Ca$_2$Zn$_7$In (space group #115), point defect $\mathrm{Ni_{Zn}}$ (site 3 of 5), 14.3% Ni by r2SCAN meta-GGA (remark: doubtful: the k-mesh, or the interpolation on it, may be too coarse) -> lattice parameter along the a axis 4.149 Å, cell length c 10.89 Å
hexagonal GeSb4Te7 (space group P-3m1), B substituting for Sb (site 2 of 2), 1 in 12 by r2SCAN+rVV10 -> lattice parameter along the a axis 4.245 Å, cell length c 24.28 Å, average bond length at the dopant site (6 nearest neighbors) 3.121 Å, relative change in mean atomic volume -0.581 %
Ti$_5$Mo$_3$ (space group #25) by r2SCAN meta-GGA -> lattice parameter along the a axis 3.175 Å, length of lattice vector b 6.353 Å, cell length c 6.481 Å
platinum triiodide (space group #15), point defect $\mathrm{Ir_{Pt}}$ (6-fold site), 1 in 8 by r2SCAN meta-GGA -> lattice parameter along the a axis 7.001 Å, length of lattice vector b 12.29 Å, cell length c 13.42 Å, average bond length at the dopant site (6 nearest neighbors) 2.676 Å, relative change in mean atomic volume 0.335 %
TaAu$_5$ (space group #123) by r2SCAN meta-GGA -> lattice parameter along the a axis 2.933 Å, cell length c 12.19 Å
FeAl (space group Pm-3m), Cu substituting for Al, 1 in 16 by DFT (PBEsol) -> lattice parameter along the a axis 2.844 Å, average bond length at the dopant site (8 nearest neighbors) 2.409 Å, relative change in mean atomic volume -0.199 %
LaCoBN (space group #129) by r2SCAN meta-GGA -> lattice parameter along the a axis 3.721 Å, cell length c 7.373 Å, ρ$_{calc}$ 7.245 g/cm3, mean nearest-neighbour (NN) spacing 1.909 Å, minimum distance between any two atoms 1.485 Å
V$_6$MoRu (space group #123), point defect $\mathrm{Ti_{V}}$ (site 1 of 3), 1 in 24 by r2SCAN meta-GGA -> lattice parameter along the a axis 4.242 Å, cell length c 6.017 Å, average bond length at the dopant site (8 nearest neighbors) 2.630 Å, relative change in mean atomic volume 0.689 %